Calculated properties

Calculations on Y6TeSe5 (C2/m) with r²SCAN+rVV10 yield a wavelength (dip in reflectance) of 400 nm and a reflectance (dip in reflectance) of 8 %.
Calculations on TiTa2W (Fm-3m) with r²SCAN yield a wavelength (dip in reflectance) of 530 nm and a reflectance (dip in reflectance) of 42 %.
With r²SCAN, we obtain for SrMgGa3 (I-4m2) a wavelength (dip in reflectance) of 410 nm and a reflectance (dip in reflectance) of 54 %.
Calculations on TiIr4Zn2Ga (P4/mmm) with r²SCAN yield a wavelength (dip in reflectance) of 650 nm and a reflectance (dip in reflectance) of 46 %.
With r²SCAN, we obtain for La6N3SeS2 (C2/m) a wavelength (dip in reflectance) of 610 nm and a reflectance (dip in reflectance) of 6 %.
Calculations on SrSc2Zn9 (R-3m) with r²SCAN yield a wavelength (dip in reflectance) of 570 nm and a reflectance (dip in reflectance) of 44 %.
With r²SCAN, we obtain for Hf4Ru3Rh (Pmmm) a wavelength (dip in reflectance) of 460 nm and a reflectance (dip in reflectance) of 43 %.
With r²SCAN, we obtain for Ti2BiS (R-3m) a wavelength (dip in reflectance) of 520 nm and a reflectance (dip in reflectance) of 49 %.
Calculations on AuGeP2 (I-42d) with r²SCAN yield a wavelength (dip in reflectance) of 430 nm and a reflectance (dip in reflectance) of 31 %.
Calculations on Ti3CuC (Pm-3m) with r²SCAN yield a wavelength (dip in reflectance) of 450 nm and a reflectance (dip in reflectance) of 46 %.
Calculations on Ba2Au4Ge3Bi (P-4m2) with r²SCAN yield a wavelength (dip in reflectance) of 610 nm and a reflectance (dip in reflectance) of 44 %.
With r²SCAN, we obtain for Bi2Ir2O7 (Fd-3m) a wavelength (dip in reflectance) of 620 nm and a reflectance (dip in reflectance) of 8 %.